Ag1 In2 P1 Se2 (space group I-4m2), -0.5% (001) biaxial strain by LDA => computed Eg 0.00 eV
Ru5 W1 (space group P-62m) by PBEsol => lowest zone-centre optic mode frequency (negative when imaginary) 144.0 cm-1, phonon-limited basal-plane resistivity at room temperature 14.35 μΩ-cm, phonon-limited resistivity along the c axis at room temperature 16.33 μΩ-cm, e-ph coupling constant 0.417, electronic mean free path at room temperature 6.309 nm